Calculated properties

| compound | space group | case | functional | remark | defect formation enthalpy ΔHf [eV] |
|---|---|---|---|---|---|
| Fe4PdNi5 | Pmmm, orthorhombic | V_Ni× defect (site 2 of 3), 40-atom host supercell, chemical potentials taken from the elemental phases | r2SCAN+rVV10 | doubtful: it includes the strain energy of another functional's geometry | 2.14 |
| Ca3Lu4O9 | R3, rhombohedral | V_Lu× defect (site 1 of 4), 32-atom host supercell, chemical potentials taken from the elemental phases | hybrid DFT (HSE06) | doubtful: it includes the strain energy of another functional's geometry | 13.61 |
| Cr3Se4 | P-1, triclinic | V_Se× defect (4-fold site), 28-atom simulation cell, Cr-rich chemical potentials | PET-OMat-S (machine-learned potential) | doubtful | 1.70 |
| Y2TiNbGe2 | P-4m2, tetragonal | V_Y× defect, 24-atom host supercell, chemical potentials taken from the elemental phases | MS2 | doubtful: it includes the strain energy of another functional's geometry | 3.66 |
| BeZnSe2 | Cm, monoclinic | Se_i× defect, 32-atom host supercell, chemical potentials taken from the elemental phases | hybrid DFT (HSE06) | doubtful: it includes the strain energy of another functional's geometry | 2.59 |
| Rb2CdPb | Cmcm, orthorhombic | V_Rb× defect, 32-atom host supercell, chemical potentials taken from the elemental phases | DFT (LDA) | doubtful: it includes the strain energy of another functional's geometry | 1.25 |
| In3Ga3WO12 | R3 | neutral Ga-on-In antisite, 38-atom cell, from the pure elements | DFT (LDA) | doubtful: it includes the strain energy of another functional's geometry | -0.21 |
| Ba3Sr | Cmcm | neutral Ba vacancy (next to 8 Ba), 32-atom cell, Sr-rich | DFT (PBEsol) | - | 1.05 |
| HfZrTi2Si8 | Pm | neutral Ti vacancy (site 2 of 2), 24-atom cell, from the pure elements | DFT (PBEsol) | - | 3.23 |
| Fe5Pt2Ni | Pbam | neutral Fe vacancy (site 3 of 3), 32-atom cell, from the pure elements | hybrid DFT (HSE06) | doubtful: it includes the strain energy of another functional's geometry | 1.70 |
| Bi3Sb3Se2Te7 | P1, triclinic | Se_i× defect, 30-atom host supercell, chemical potentials taken from the elemental phases | PET-MAD-S 1.6+D3(BJ) (machine-learned potential) | - | 0.87 |
| ordered PbS0.75Te0.25 | Cm, monoclinic | V_S× defect (6-fold site), 32-atom host supercell, chemical potentials taken from the elemental phases | BEEF-vdW | doubtful: it includes the strain energy of another functional's geometry | 2.29 |